r2SCAN+rVV10 predicts that Re(0001) on MnP-type NiGe(011) has an ideal work of separation of 3.22 J/m2, an adhesion energy Wad (capped at twice the metal's surface energy) of 3.22 J/m2, a wetting angle θ of 90 ° and an interface spacing of 1.95 Å.